Calculated properties

CdSSeZn (110) surface (Pmn21), 14.0 Å film by DFT-PBEsol → surface energy 0.37 J/m²
GeO4Ti (001) surface (P21/c), 4.9 Å film by DFT-PBEsol → surface energy 1.09 J/m²
CaGaAl2 (Pnma), (001) surface, 16.9 Å film by r²SCAN+rVV10 (remark: doubtful: it includes the strain energy of another functional's geometry) → surface energy 1.06 J/m²
Ag3Al (11-20) surface (R-3m), 5.8 Å film by EAM (force field) → surface energy 1.10 J/m²
Ni7In3 (C2/m), (100) surface, 6.5 Å film by DFT-r2SCAN → surface energy 1.48 J/m²
Co2Cu3Ti3 (10-10) surface (P-62m), 16.8 Å film by DFT-HSE06 (remark: doubtful: it includes the strain energy of another functional's geometry) → surface energy 2.74 J/m²
FeCo6Pd (P3m1), (11-20) surface, 6.3 Å film by EAM (force field) → surface energy 2.05 J/m²
Ag3AuIn8 (111) surface (Pm-3m), 11.4 Å film by r²SCAN+SOC (remark: doubtful: it includes the strain energy of another functional's geometry) → surface energy 0.59 J/m²
MoTa5 (10-10) surface (P-3m1), 8.0 Å film by r²SCAN+SOC (remark: doubtful: it includes the strain energy of another functional's geometry) → surface energy 3.08 J/m²
La3Pt2NiZnSn2 (Amm2), (110) surface, 7.8 Å film by DFT-r2SCAN → surface energy 1.19 J/m²
Cs4Cl3Br (I4/mmm), (100) surface, 3.5 Å film by PBEsol+D3 (remark: doubtful: it includes the strain energy of another functional's geometry) → surface energy 0.21 J/m²
Al4NiSc2Si2 (001) surface (I4/mmm), 9.3 Å film by DFT-HSE06 (remark: doubtful: it includes the strain energy of another functional's geometry) → surface energy 1.31 J/m²
As2Cd2KRb (11-20) surface (P-3m1), 9.0 Å film by DFT-HSE06 → surface energy 0.41 J/m²
CoAg3Cu2 (P3m1), (11-20) surface, 8.2 Å film by EAM (force field) → surface energy 1.24 J/m²
gallium vanadate (001) surface (C2/m), 12.4 Å film by DFT-PBEsol → surface energy 0.38 J/m²
LiRbSe (100) surface (P4/nmm), 11.4 Å film by DFT-PBEsol → surface energy 0.38 J/m²
CoNi2Pd (100) surface (I-4m2), 7.1 Å film by HISS (remark: doubtful: it includes the strain energy of another functional's geometry) → surface energy 1.14 J/m²
IrScTi (100) surface (Pnma), 9.7 Å film by DFT (LDA) (remark: doubtful: it includes the strain energy of another functional's geometry) → surface energy 2.30 J/m²
Br4Cs2I2Sn (101) surface (I4/mmm), 12.8 Å film by vdW-DF3-opt1 (remark: doubtful: it includes the strain energy of another functional's geometry) → surface energy 0.14 J/m²
Co3Cu3Pt (11-20) surface (R3m), 5.1 Å film by DFT-PBEsol → surface energy 2.16 J/m²
BaNiSi (Cmce), (001) surface, 15.0 Å film by r²SCAN+rVV10 → surface energy 1.35 J/m²
Hf2CoN2 (I4/mmm), (001) surface, 11.6 Å film by DFT-r2SCAN (remark: doubtful: the cells may be in different spin or electronic states, so their differences needn't come from the stated change) → surface energy 1.58 J/m²
SrTe4Y2 (110) surface (Cmcm), 8.3 Å film by DFT-r2SCAN → surface energy 0.47 J/m²
AgAu5 (10-10) surface (P-62m), 12.9 Å film by DFT-HSE06 (remark: doubtful: it includes the strain energy of another functional's geometry) → surface energy 1.00 J/m²
CoIrRu2 (11-20) surface (P-6m2), 4.0 Å film by HSEsol (remark: doubtful: it includes the strain energy of another functional's geometry) → surface energy 2.96 J/m²
InPd2Y2 (100) surface (P4/mbm), 11.5 Å film by optB86b-vdW (remark: doubtful: it includes the strain energy of another functional's geometry) → surface energy 1.52 J/m²
MgPd2Sc3 (110) surface (P4/mmm), 9.5 Å film by DFT-PBEsol → surface energy 1.27 J/m²
Ag4Ba3Sn2 (110) surface (C2/m), 8.9 Å film by DFT (LDA) (remark: doubtful: it includes the strain energy of another functional's geometry) → surface energy 0.82 J/m²
BaZn (110) surface (Pm-3m), 11.3 Å film by vdW-DF-cx (remark: doubtful: it includes the strain energy of another functional's geometry) → surface energy 0.84 J/m²
Co3Fe4 (100) surface (I4/mmm), 5.6 Å film by DFT-PBEsol → surface energy 2.92 J/m²
Co2Ni2Ru (001) surface (C2/m), 10.6 Å film by DFT-PBEsol → surface energy 3.11 J/m²
Ni3Sn (P63/mmc), (0001) surface, 8.4 Å film by DFT-r2SCAN → surface energy 1.55 J/m²